Q: What does DFT-HSE06 give for the aluminum vacancy in θ-aluminum(III) oxide (S = 1/2 center of charge -2 and roughly Cs symmetry, on the Al site coordinated by 4 O at 1.77 Å on average)?
A: The summed spin population Σρ(Al) is -0.01 electrons and the summed spin population Σρ(O) is 1.01 electrons.

Task: estimate the r2SCAN on HSE06 geometries result for C on N's site next to a vacancy of N in wurtzite AlN in P63mc (charge +1, spin 1/2, about Cs symmetry).
Answer: summed spin population Σρ(Al) 0.63 electrons, summed spin population Σρ(C) 0.13 electrons and summed spin population Σρ(N) 0.24 electrons

Task: estimate the DD-PBE0 on HSE06 geometries result for a defect pair of a nitrogen substitutional on oxygen and an aluminum substitutional on hafnium in m-hafnium(IV) oxide (-1 charge state, spin-1/2, at the O site with 3 Hf neighbors at an average distance of 2.08 Å, near-C1 symmetry) (remark: this charge is never the stable one).
Answer: summed spin population Σρ(Al) 0.00 electrons, summed spin population Σρ(Hf) 0.00 electrons, summed spin population Σρ(N) 0.87 electrons and summed spin population Σρ(O) 0.13 electrons